Computed values

Crystal & System & Functional & Remark & Result & experiment \\
\hline
YPt3 (110) contact to Gd2Ti2O7 (110) & - & r2SCAN+rVV10 with HSE06 band edges & this method failed a lab check: a barrier's change between two metals on one substrate; 4f levels left out & electron barrier 0.69 eV; hole barrier 3.80 eV & - \\
crystalline W3Ir on amorphous ZrO2 & - & DFT-r2SCAN & a learned potential made the glass; this method failed its lab check & effective work function 4.036 eV & - \\
film of MgGeP2 (100) on BaPbO3 (011) & - & r2SCAN+rVV10 with HSE06 band edges & - & valence offset (film less substrate) -0.13 eV; conduction offset (film less substrate) 1.44 eV & - \\
R-3m Bi(01-12) on R-3m ScAlCO(01-12) & - & r2SCAN+rVV10 & - & shortest distance across 2.36 Å; interface dipole 1.04 eV & - \\
film of SnO2 (110) on hexagonal CdSe (10-10) & - & r2SCAN+rVV10 with HSE06 band edges & - & valence offset (film less substrate) -1.93 eV; conduction offset (film less substrate) -0.54 eV & - \\
film of Fe2O3 (01-12) on AlInN2 (010) [wurtzite (10-10)] & - & r2SCAN+rVV10 with HSE06 band edges & - & valence offset (film less substrate) -0.55 eV; conduction offset (film less substrate) 0.38 eV & - \\
a-Ga0.9La0.1O1.5/GaN interface & - & r2SCAN with hybrid band edges & a learned potential made the glass & hole barrier 1.162 eV & - \\
TbTe (100) grown on InGaSb2 (100) [zincblende (110)] & - & r2SCAN+rVV10 & this method failed a lab check: work of separation & work of separation 0.96 J/m² & - \\
F-43m ZnTe(100) on F-43m GaSb(100), fit 2 & - & DFT-HSE06 & - & valence offset (film less substrate) -0.51 eV & the interface of GaSb with ZnTe: valence band offset = 0.34 eV (in size, crystalline ZnTe on GaSb(110), photoemission) \\
C2/c Nb2O5(100) on R-3 CaPdF6(01-12) & - & r2SCAN+rVV10 with HSE06 band edges & - & valence offset (film less substrate) 1.63 eV; conduction offset (film less substrate) 1.30 eV & - \\
Ta (110)–WS2 monolayer interface & - & r2SCAN+rVV10 with HSE06 band edges & this method failed a lab check: a barrier's change between two contacts, against spectra & electron barrier 0.828 eV; hole barrier 1.239 eV & - \\
ScAl3 (100) grown on cubic NbN (100) & - & r2SCAN+rVV10 & - & work of separation 1.92 J/m²; shortest distance across 2.19 Å; contact potential 0.58 eV & - \\
film of PbZrO3 (001) on YCuO2 (11-20) & - & r2SCAN+rVV10 with HSE06 band edges & - & valence offset (film less substrate) -0.82 eV; conduction offset (film less substrate) -1.22 eV & - \\
Au(001) on WC-ended W2C(110) (ζ-Fe2N structure) & - & r2SCAN+rVV10 & - & work of separation 2.87 J/m²; work of adhesion (at most twice the metal's surface energy) 2.79 J/m²; contact angle 0 degrees; spacing 1.61 Å & - \\
AcH2 (111) contact to CaZn2As2 (0001) & - & r2SCAN+rVV10 with HSE06 band edges & this method failed a lab check: a barrier's change between two metals on one substrate & electron barrier 0.62 eV; hole barrier 0.60 eV & - \\
Ge_Si substitutional impurity at the TaSi2(10-10)∥Si(001) interface & incorporated dose: 1.12x10^14 at/cm2 & DFT-r2SCAN & an idealized interface; this method failed its lab check & shift of the electron barrier (doped less clean) -0.01 eV & - \\
crystalline ZrC/a-Al2O3 interface, with 4.5 interfacial O atoms per nm² & - & DFT-r2SCAN & a learned potential made the glass & work function of the parted electrode 4.492 eV & - \\
Ru3Bi/a-SiO2 interface & - & DFT-r2SCAN & a learned potential made the glass & effective work function 4.026 eV; work function of the parted electrode 4.081 eV; unrelaxed work of separation 0.033 J/m² & - \\
a-SiO0.44N1.04/4H-SiC interface & - & r2SCAN with hybrid band edges & a learned potential made the glass & hole barrier 0.62 eV & - \\
Si (111)–VN interface & - & r2SCAN with HSE06 band edges & this method failed its lab check & electron barrier 0.38 eV; hole barrier 0.74 eV & - \\
film of SiGe (110) on MgNb2O6 (100) & - & r2SCAN+rVV10 with HSE06 band edges & - & valence offset (film less substrate) 3.67 eV; conduction offset (film less substrate) -0.51 eV & - \\
film of ZrSiO4 (110) on SrHCl (001) & - & r2SCAN+rVV10 with HSE06 band edges & - & valence offset (film less substrate) -2.51 eV; conduction offset (film less substrate) -1.06 eV & - \\
Fm-3m Cu(110) on Fd-3m La2Zr2O7(110) & - & r2SCAN+rVV10 & this method failed a lab check: work of separation & work of separation 0.92 J/m² & - \\
crystalline W3Zr/a-Al2O3 interface & - & DFT-r2SCAN & a learned potential made the glass & work function of the parted electrode 4.274 eV; unrelaxed work of separation 3.415 J/m² & - \\